Simulation summary

r2SCAN meta-GGA predicts that Ti5Ta2C2N6 [C2/m] has a volume of 10 Å³/atom.